DFT results

compound	symmetry	system	theory	energy relative to the ordered Cm structure [meV atom⁻¹]
Ga4TeS3	C2/m	P1 ordered phase, 44% dissimilar pairs	SevenNet-0+D3(BJ) (machine-learned potential)	-12.47